Calculated properties

Formula, System, Functional, 300 K Seebeck coefficient when doped to 1e+18 carriers per cubic centimeter [μV K⁻¹], 300 K Seebeck coefficient when doped to 1e+19 carriers per cubic centimeter [μV K⁻¹], 300 K Seebeck coefficient when doped to 1e+20 carriers per cubic centimeter [μV K⁻¹], 300 K Seebeck coefficient when doped to 1e+21 carriers per cubic centimeter [μV K⁻¹]
tetragonal Na₃PS₄, electron carriers, r²SCAN + SOC, -434, -241, -85, -23